Compound & Space group & System & Method & Remark & Result \\
\hline
Ga2 Mn1 Pd1 & P4/mmm & (110) slab, t_film = 3.9 Å & HSE12s & - & theoretical energy gap 0.0 eV \\
Mo8 Nb1 Ta2 & C2/m & (001) slab, t_film = 20.5 Å & r2SCAN meta-GGA & - & ⟨dNN⟩ 2.693 Å; slab thickness d between the centres of the outermost atoms 19.60 Å; shortest interatomic contact 2.490 Å \\
Ag1 F6 Hg1 & P-1 & neutral missing fluorine atom (site 3 of 3), cell size N_atoms = 32 & DFT (PBEsol) & - & density of states N(E) averaged over approximately EF ± 0.4 eV 0.224 states/eV per atom \\
cubic CuRh2O4 & - & sulfur incorporated on the oxygen sublattice, 1 of 16 replaced & N12 & doubtful: it includes the strain energy of another functional's geometry & substitutional energy 1.1 eV \\